[r²SCAN+rVV10] a 6-atom Ta cluster on α-cristobalite SiO2(101) with 2.4 OSiMe3 and 2.4 OH per nm², lowest form found, unreacted with the surface (remark: this method missed its lab check; an atom lies within the surface; may include a change of the surface itself; rests on an intact structure that is metastable against reacting with the surface): binding energy per atom against isolated adatoms (positive if bound) = 4.29 eV, energy to detach one atom as an isolated adatom = 5.31 eV
[HSE06//r²SCAN+rVV10] partially F-substituted Ge(100)-(2×1):H (one H per dimer atom, 0.8 H nm⁻² exchanged for F), 1.28 nm^2 surface supercell (remark: r2SCAN+rVV10 missed its lab check on level shifts): shift of the vacuum level from the unmodified surface (against the potential deep in the slab) = 0.31 eV
[rev-vdW-DF2] unmodified MgO (100) surface, ordered monolayer of the alcohol C12H26O (R-OH → RO* + H*, R = dodecyl, H* on a surface anion), packing density 3.25 molecules/nm², 2 per supercell (remark: this kind of calculation missed its lab check; such tilts were far too large; protons moved, so the layer isn't quite the equation's product): mean tilt of the tails from the surface normal = 55 degrees
[r²SCAN on HSE06 geometries] wurtzite GaN (P63mc), Cd on Ga's site next to Mg on Ga's site, charge -1, spin 1/2, about Cs symmetry, nucleus: N with 3 Ga at 1.91 to 1.92 Å and 1 Mg at 2.05 Å, 3.11 Å from the atom with the most spin (remark: in a test radical the isotropic part was over 25% off the all-electron value): isotropic ¹⁴N hyperfine coupling a = 5.98 MHz, axial ¹⁴N hyperfine coupling b (A∥ = a + 2b) = 3.37 MHz
[hybrid DFT (HSE06)] interstitial H near the SiO2/Si(111) interface, 9.0 Å deep in the Si from interface 2, bonds to 2 Si at charge +1 vs. 1 Si at charge -1 (remark: one site in one model; a metastable level; this method missed its lab check): transition level above valence band of Si (+1/0) = 0.93 eV, transition level below conduction band of Si (+1/0) = 0.20 eV, transition level above valence band of amorphous SiO2 (+1/0) = 4.57 eV, transition level below conduction band of amorphous SiO2 (+1/0) = 2.90 eV, transition level above valence band of Si (0/-1) = 0.69 eV, transition level below conduction band of Si (0/-1) = 0.44 eV
[r²SCAN on r²SCAN+rVV10 geometries] clean β-Si3N4(0001) slab, surface Si atom (bonded to 3 N, and to F of the adsorbate; 0.4 Å below the adsorbate-free surface's top heavy atom; one of 2 alike) beside reacted SiF4 (split into F3Si (on N and Si) and F (on Si)), areal coverage of 0.67 per square nanometer (remark: the surface is metastable, as it has a lower form; other products may be lower): Bader charge of Si (ground state) = 3.05 e, Bader charge of Si (with the core hole, counting its charge) = 2.98 e, range of the initial-state Si 2p3/2 shifts over the like atoms (highest less lowest) = 0.32 eV
[r²SCAN+rVV10//rev-vdW-DF2] the reaction SiH3Cl* → SiH2Cl* + H* on Si-terminated TaSi2(10-12) precovered with 11.8 Si per nm², 1.53 nm² cell (remark: the same calculation in rev-vdW-DF2 missed its lab check on clean surfaces' barriers; it binds differently on the clean surface): energy of the transition state less that on the clean surface, both relative to the gas = 1.05 eV
[r²SCAN ΔSCF] amorphous In-Ga-Zn oxide (In:Ga:Zn = 2:3:1), O atom (of a hydroxyl; neighbours Ga at 1.95 Å (which has 5 O), In at 2.18 Å (6 O), In at 2.51 Å (5 O); H at 0.982 Å; 0.98 Å from the defect) at interstitial H (charge -1; as a hydroxyl; nearest metals Ga at 2.5 Å, In at 2.6 Å, In at 2.7 Å, In at 3.0 Å and In at 3.2 Å) (remark: a learned potential made the glass; it may ionize in a larger cell; metals trap two of the electrons, and in HSE06 such forms are almost never as stable as charge +1; without the cell's charged background, about 0.2 eV higher per unit of positive charge): core-level O 1s binding-energy shift (relative to its element's mean in the defect-free film) = 1.42 eV
[PBEsol ΔSCF on r²SCAN+rVV10 geometries] bare NiSi(010), in the setting Pnma, whose b is the shortest axis, surface Ni atom (bonded to 4 Si, and to Zr of the adsorbate; 0.1 Å below the adsorbate-free surface's top heavy atom) beside intact adsorbed Zr(NEtMe)4, coverage 0.44 per nm² (remark: its lab check passed, but had no case like this; the thin slab distorts; the surface is metastable, as it has a lower form; partly dissociated, with a bond stretched by over 18%; its calibration, in a metal, may not carry over): core-level Ni 2p3/2 binding energy (from the Fermi level, calibrated to one measured line) = 853.04 eV
[r²SCAN+rVV10] BaTiO3-based perovskite alloy with 4 Sr on the Ba sublattice and 4 Hf on the Ti sublattice per 8 formula units, single stress-free SQS cell, P1 (remark: not checked against measurements): mean bond length of Hf = 2.065 Å, shortest bond of Hf = 2.022 Å, effective coordination number of Hf = 6, largest displacement of Hf from its ideal site = 0.05 Å, largest displacement of O from its ideal site = 0.38 Å
[HSE06 at r²SCAN's lattice] monoclinic ZrO2 (P21/c), Ta on Zr's site next to interstitial H, charge -1, C1 symmetry, local vibrational mode: the 3rd highest of 3: harmonic wavenumber = 981 cm-1
[DFT (r2SCAN)] amorphous Ga2O3, Ga atom (bonded to 4 O at 1.83 to 1.90 Å), quenched structure 8, no defects (remark: such values missed their lab check; a learned potential made the glass): quadrupole coupling C_Q of ⁷¹Ga = 12.3 MHz, field-gradient asymmetry η = 0.07
[hybrid DFT (HSE06)] monoclinic HfO2 (P21/c), La on Hf's site next to S on O's site, in its lowest form at each charge (remark: not checked against measurements): lowest principal value of the elastic dipole (positive if it expands the crystal) (charge +1, Fermi level at the valence band top) = 16.8 eV, middle principal value of the elastic dipole (positive if it expands the crystal) (charge +1, Fermi level at the valence band top) = 31.6 eV, highest principal value of the elastic dipole (positive if it expands the crystal) (charge +1, Fermi level at the valence band top) = 37.1 eV
[rev-vdW-DF2] the reaction SiHF2* → SiHF* + F* on Rh(100) (remark: this method missed its lab check; only an estimate, as no saddle converged; a reactant or product has no intact minimum; further bonds break past the saddle): activation barrier from the adsorbed reactant = 0.08 eV
[HSE06 (partly with r²SCAN force constants) + T-matrix and Boltzmann transport] carbon (Fd-3m, #227), Ba on a lattice site, charge state +2, 2 unpaired electrons, free-carrier scattering neglected, defect concentration 1 × 10²⁰ cm⁻³, T = 300 K, RTA (remark: the same calculation in r2SCAN missed its lab check on dopants that give free carriers; leaves out scattering by the defect's spin or reorientation; from a small supercell, whose images affect the defect strongly): phonon frequency (below which 50% of the heat is carried) = 12 THz, phonon mean free path (below which 50% of the heat is carried) = 150 nm
[HSE06 on r²SCAN geometries] amorphous indium gallium oxide with an atomic In:Ga ratio of 1:5, O atom (bonded to 2 In and 1 Ga; 3.19 Å from the defect) at interstitial H (charge -1; as a hydroxyl; nearest metals Ga at 2.6 Å, Ga at 2.6 Å, Ga at 2.7 Å, Ga at 2.8 Å and Ga at 3.0 Å) (remark: such values missed their lab check; a learned potential made the glass; metals trap two of the electrons, and in HSE06 such forms are almost never as stable as charge +1; includes a lasting rearrangement of the glass): quadrupole coupling C_Q of ¹⁷O = 5.99 MHz
[LAK on r²SCAN geometries] SiGe (F-43m) with Pb on 1.56% of the Ge sites (3.7×10²⁰ cm⁻³), ordered alloy, periodic array of neutral dopants, at the undoped r2SCAN lattice, no spin-orbit coupling (remark: not checked against measurements): number of free carriers per dopant in the host's bands = 0.00
[binary-encounter-Bethe (BEB) theory on G0W0 levels//ωB97X-D3(BJ)] gaseous As(NH2)(OtBu)2, name: aminobis(tert-butoxy)arsine (remark: this method missed its lab check): peak total electron-impact ionization cross section = 33.6 Å²
[HISS] 4H-SiC (P63mc), Fe on Si's site, on the hexagonal site of Si, net spin 4 μB at charge 0 and 5 μB at charge -1 (remark: this method missed its lab check): transition level above valence band (0/-1) = 1.00 eV, transition level below conduction band (0/-1) = 2.68 eV
[RPBE//rev-vdW-DF2] surface reaction Ir(CH2CHCH2)3_ads → Ir(CH2CHCH2)2(CH2CHCH)_ads + H_ads on single-crystal Ir(111) (remark: the reactant is unbound in this method, so this means little): activation barrier from the adsorbed reactant = 0.74 eV
[harmonic transition-state theory on rev-vdW-DF2] splitting of adsorbed Si3H8 into adsorbed SiH3SiHSiH3 and one hydrogen adatom on the silicon-terminated (210) face of HfSi (axis lengths b < c < a) (remark: this method missed its lab check on barriers; an adsorbate has partly split; the barrier may be too low, as DFT didn't follow the whole path): log10 of the forward rate constant in s⁻¹ (200 °C) = 6.7, log10 of the forward rate constant in s⁻¹ (300 °C) = 8.0, log10 of the forward rate constant in s⁻¹ (400 °C) = 8.9
[DFT (r2SCAN)] ScAl (Pm-3m), In on Sc's site (remark: not checked against measurements): solution energy (against bulk In and bulk Sc) = 1.34 eV
[rev-vdW-DF2//r²SCAN+rVV10] 6-fold site of α-AlF3(01-12), reaction Al* + 3 F* + 3 Zn(C2H5)2(g) → Al vacancy + Al(C2H5)3(g) + 3 ZnF(C2H5)(g) at a top Al atom (originally bonded to 6 F), 1.92 nm^2 surface supercell (remark: r2SCAN+rVV10 missed its lab check on which materials etch): overall reaction energy per atom removed = 7.00 eV
[hybrid DFT (HSE06)] h-BN (P63/mmc), Si on B's site next to a vacancy of N, at the measured lattice, charge +1, spin 1/2, about C2 symmetry, nucleus: N with 2 B at 1.44 to 1.47 Å and 1 Si at 1.71 Å, 2.83 Å from the atom with the most spin, mean of 2 alike: net p spin on the atom (in its PAW sphere) = 0.015 electrons
[DFT (r2SCAN)] amorphous In-Zn oxide (In:Zn = 2:1), 96 O atoms, defect-free, quenched sample 6 (remark: such values missed their lab check; a learned potential made the glass): mean size of the quadrupole coupling C_Q of ¹⁷O (over all) = 2.95 MHz, mean size of the quadrupole coupling C_Q of ¹⁷O (over the 20 bonded to 3 metals) = 4.49 MHz, mean size of the quadrupole coupling C_Q of ¹⁷O (over the 75 bonded to 4 metals) = 2.55 MHz
[a mean-field microkinetic model on rev-vdW-DF2 (worse than guessing on published processes)] thermal ALD of ZrSi2 on ZrSi2(021) with Si termination (lattice axes c < a < b), ZrF4 then SiH4 then H2, doses: 10 Pa for 2 s then 100 Pa for 10 s then 100 Pa for 10 s, with 5 s purges (remark: this model missed its lab check; some by-products' volatility is assumed; self-limited growth): net Si growth per cycle (400 °C) = 3.4 atoms/nm², net Zr growth per cycle (400 °C) = 1.7 atoms/nm²
[harmonic transition-state theory on rev-vdW-DF2] decomposition of adsorbed Mo(NH2)(CO)5 to adsorbed Mo(NH2)(CO)4 and CO over the Mo/N-terminated (001) surface of β-Mo2N (remark: this method missed its lab check on barriers; a ligand is bound by another atom than usual; only an estimate, as no saddle converged): log10 of the backward rate constant in s⁻¹ (300 °C, per site at unit coverages) = -4.3
[hybrid DFT (HSE06)] anatase TiO2 (I41/amd), Co on Ti's site, charge +1, spin 1, about Cs symmetry, nucleus: Ti with 6 O at 1.94 to 2.00 Å, 3.01 Å from the atom with the most spin (remark: a lower, rearranged state exists): net spin on the atom (in its Voronoi cell) = 0.002 electrons, net s spin on the atom (in its PAW sphere) = 0.001 electrons, net p spin on the atom (in its PAW sphere) = 0.001 electrons, net d spin on the atom (in its PAW sphere) = 0.001 electrons
[ωB97X-D3(BJ)] pre-reaction complex of the gas-phase ligand exchange WH2(O)F2 + BH3 → WH3(O)F + BH2F, total electron spin 0: entropy at 298 K and 1 bar relative to the separated reactants = -158.1 J/(mol K), W-B distance (additional bond between the two reactants) = 2.24 Å, W-B Mayer bond order (additional bond between the two reactants) = 0.50, W-H distance (additional bond between the two reactants) = 2.10 Å, W-H Mayer bond order (additional bond between the two reactants) = 0.23, H-B distance (additional bond between the two reactants) = 1.25 Å
[hybrid DFT (HSE06)] IGZO (P2/m, #10), F at an interstitial site complexed with a substitutional F impurity at the O site, with an ordered cation distribution, O site with local environment 2 Ga + 2 Zn, mean neighbour distance 1.99 Å, net spin moment 2 μB when the charge is +2 and 1 μB when it is +1, in a metastable geometry when it is +1: transition level above valence band (+2/+1) = 0.14 eV, transition level below conduction band (+2/+1) = 2.88 eV
[harmonic transition-state theory on rev-vdW-DF2] the reaction CH3N(CH3)CH2CH2NCH3* → CH3N(CH3)CH2CHNCH3* + H* on Al-terminated NiAl(100) (remark: this method missed its lab check on barriers): log10 of the forward rate constant in s⁻¹ (200 °C) = 5.7, log10 of the forward rate constant in s⁻¹ (300 °C) = 7.0, log10 of the forward rate constant in s⁻¹ (400 °C) = 8.0, log10 of the backward rate constant in s⁻¹ (300 °C, per site at unit coverages) = 0.0
[r²SCAN+rVV10] N2 on the unhydroxylated, clean rutile SnO2(110) slab, molecular adsorbate, areal density 0.78 nm⁻² (remark: depends on the slab's thickness): adsorption energy (negative if bound) = -0.42 eV